Simulation summary

Ti₅Ru₄Al(110) surface (P4/mmm, #123), 6.5 Å thick layer
functional: PBEsol
N(E) within ~0.2 eV of EF: 0.887 states/eV per atom

Ba2Pt2Al (R-3m)
functional: r2SCAN
V/N: 33 Å³ per atom

Ge4Si3 (Cm)
functional: DD-RSH-CAM
calculated largest eigenvalue gap in the neighborhood of the Fermi level: 0.981 eV
calculated HOMO-LUMO gap: 0.981 eV

Li₂MnF₅ (C2/c, #15), neutral Li-site vacancy, 32-atom cell, μi = μi(pure element)
functional: HSE06
formation energy: 5.1 eV

europium orthovanadate, film with its surfaces parallel to the (001) planes, thickness of about 11 Å, with substitution of the outermost O by Se
functional: HSEsol
remark: doubtful: the run may have ended in a false, metastable or unconverged electronic or spin state
largest on-site spin moment: 6.363 Bohr magnetons

Y₄C₅ (Pbam, #55), B substitutional on C (site 1 of 3), substitution level 1/20
functional: PBEsol
substitution energy E_sub: 1.1 eV

Zr₄C₂SbS(11-20) surface (P-6m2, #187), 6.8 Å thick layer
functional: vdW-DF2
N(E) within ~0.2 eV of EF: 0.567 states/eV per atom

CrNi₄(001) surface (I4/m, #87), 3.4 Å thick layer
functional: r2SCAN
mean nearest-neighbor separation: 2.382 Å
separation of the film's two opposite outermost atomic planes: 2.430 Å
separation of the closest pair of atoms: 2.330 Å

HfNb₂C₃ (P-3m1, #164), Ta substitutional on Nb, substitution level 1/8
functional: PBEsol
N(E) within ~0.4 eV of EF: 0.305 states/eV per atom

WTiMo2Se8 (Imm2), neutral Mo vacancy, 24-atom cell
functional: r2SCAN+rVV10
mean radial displacement of the defect's first coordination shell (positive outward): 0.049 Å
maximum displacement of a host atom from its unrelaxed position: 0.490 Å

lutetium scandate(001) surface (Pnma, #62), 10.6 Å thick layer
functional: HSE06
mean nearest-neighbor separation: 2.081 Å
separation of the film's two opposite outermost atomic planes: 9.570 Å
separation of the closest pair of atoms: 2.015 Å

full-Heusler NbNi₂Ga(110) surface, 4.2 Å thick layer
functional: PBEsol
calculated band gap: 0.0 eV
measured: bulk NbNi2Ga (Heusler, Fm-3m): band gap 0 eV (a metal, no gap)

CaAuZn₃ (C2/c, #15), neutral Au-site vacancy, supercell size: 30 atoms
functional: HSE12s
N(E) within ~0.4 eV of EF: 0.394 states/eV per atom

L12 Ni₃Fe, Mn substitutional on Ni, substitution level 1/24
functional: SevenNet-0 (machine-learned potential)
substitution energy E_sub: 0.5 eV

Ba₂Se₃ (Cmc2₁, #36), neutral Se self-interstitial, supercell size: 30 atoms
functional: HSE06
maximum displacement of a host atom from its unrelaxed position: 1.183 Å

HfZr₃Se₄H₈ (R3m, #160)
functional: HSE06
crystal density: 6.654 g/cm³
mean nearest-neighbor separation: 2.171 Å
cell parameter a: 6.978 Å
lattice constant c: 13.78 Å
mean bond length at the Hf site for 6-fold coordination: 2.086 Å
mean bond length at the Zr site for 6-fold coordination: 2.098 Å

Sr₂NiCu₃Si₂ (P3m1, #156), neutral interstitial B atom, supercell size: 32 atoms
functional: PBEsol
N(E) within ~0.4 eV of EF: 0.402 states/eV per atom

CuPN₂ (I-42d, #122), Ir substitutional on Cu, substitution level 1/10
functional: PBEsol
substitution energy E_sub: 3.6 eV

Y₃PdCu₂(110) surface (P4/mmm, #123), 7.3 Å thick layer
functional: mBEEF
WF: 3.3 eV

calcium peroxide (Immm, #71)
functional: GAM
V/N: 13 Å³ per atom

Y3Rh9Sn3Si2 (P-62m)
functional: r2SCAN
cell parameter a: 9.753 Å
lattice constant c: 3.485 Å

Ba₂Pd₃As₃ (Immm, #71), neutral Pd-site vacancy (site 2 of 4), supercell size: 32 atoms
functional: r2SCAN
N(E) within ~0.4 eV of EF: 0.313 states/eV per atom

Ti₂Pt₂InBi (Fdd2, #43), Au substitutional on Pt, substitution level 1/8
functional: r2SCAN0
remark: doubtful
calculated largest eigenvalue gap in the neighborhood of the Fermi level: 1.411 eV

ZrNiCu4 (F-43m), neutral Zr vacancy, 24-atom cell
functional: r2SCAN
N(E) within ~0.4 eV of EF: 0.530 states/eV per atom

V₈Ni (I4/mmm, #139)
functional: HSE06
remark: doubtful: it includes the strain energy of another functional's geometry
ΔEf: -0.1 eV per atom

MnNi₂Al₃ (P4/mmm, #123), Tl substitutional on Al (13-fold site), substitution level 1/12
functional: rev-vdW-DF2
N(E) within ~0.4 eV of EF: 0.494 states/eV per atom
spin polarization around the Fermi energy: -5.55 %
net magnetic moment of the simulation cell (spin only): 9.617 Bohr magnetons
largest on-site spin moment: 2.480 Bohr magnetons

SrSnO₂ (Pmmn, #59)
functional: PBEsol
remark: doubtful
effective mass of electrons: 0.71 m0

Ti₂MoC₂Si (P6₃mc, #186), Zr substitutional on Ti (3-fold site), substitution level 1/16
functional: HSE06
substitution energy E_sub: 0.4 eV

Sc2InAlN4 (Pmm2)
functional: Hartree-Fock
calculated largest eigenvalue gap in the neighborhood of the Fermi level: 9.690 eV
calculated HOMO-LUMO gap: 9.690 eV

GeSi₃C₃Sn(010) surface (Amm2, #38), 17.2 Å thick layer
functional: HSE06
WF: 5.0 eV

Ba2SrPd (Immm), (010) surface, 6.1 Å film
functional: PBEsol
N(E) within ~0.2 eV of EF: 1.060 states/eV per atom

Si₇Ge₂Sn₅ (Cm, #8), neutral Si-site vacancy (site 1 of 7), supercell size: 42 atoms
functional: HSEsol
remark: doubtful: the moment doesn't fit the electron count, so bands are partly filled on this k-mesh
calculated HOMO-LUMO gap: 0.000 eV
net magnetic moment of the simulation cell (spin only): 0.999 Bohr magnetons
largest on-site spin moment: 0.120 Bohr magnetons